Crystal  Space group  Case  Theory  Result
PtV2  Fmmm  -  DFT-r2SCAN  field gradient's asymmetry (V) 0.34; field gradient Vzz (Pt) 3.85 ×10²¹ V/m²; field gradient's asymmetry (Pt) 0.45
In3PtMg3  P63/mmc  -  DFT-r2SCAN  field gradient's asymmetry (In) 0.05
Au6CuPd5  Cmmm  -  DFT-r2SCAN  field gradient's asymmetry (Cu) 0.11
Cu2IrMg3Y3  P-62m  -  DFT-r2SCAN  field gradient's asymmetry (Y) 0.28
Pt3RhB  Immm  -  DFT-r2SCAN  field gradient's asymmetry (Rh) 0.72
Pt9Fe2W  P4/mmm  -  DFT-r2SCAN  field gradient's asymmetry (W) 0.07
Au2Ag4Pd  Cmmm  -  DFT-r2SCAN  field gradient's asymmetry (Pd) 0.40; field gradient Vzz (Au) 15.9 ×10²¹ V/m²; field gradient's asymmetry (Au) 0.27
RhPt6Ga  Fmmm  -  DFT-r2SCAN  field gradient's asymmetry (Rh) 0.14
Al4PtRhSc2  Amm2  -  DFT-r2SCAN  field gradient's asymmetry (Rh) 0.20; field gradient Vzz (Pt) 12.1 ×10²¹ V/m²; field gradient's asymmetry (Pt) 0.72
PtIrMoNb  Pmmm  -  DFT-r2SCAN  field gradient's asymmetry (Nb) 0.19; field gradient Vzz (Mo) 2.30 ×10²¹ V/m²; field gradient's asymmetry (Mo) 0.41
Ge5Se4S  C2/m  -  DFT-r2SCAN  field gradient's asymmetry (S) 0.59
PtRh2Ti  P4/mmm  -  DFT-r2SCAN  field gradient's asymmetry (Rh) 0.05
Ir5NiSc2B2  P4/mbm  -  DFT-r2SCAN  field gradient's asymmetry (B) 0.00
Al3CrCa2  P63/mmc  -  DFT-r2SCAN  field gradient's asymmetry (Al) 0.21
O2FeF6  P-1  iron-57 Mössbauer spectra  r2SCAN+rVV10  field gradient's asymmetry (Fe) 0.22
Li6NI3  I4/m  -  DFT-r2SCAN  field gradient's asymmetry (N) 0.00
IrRhV  Cmcm  -  DFT-r2SCAN  field gradient's asymmetry (Rh) 0.30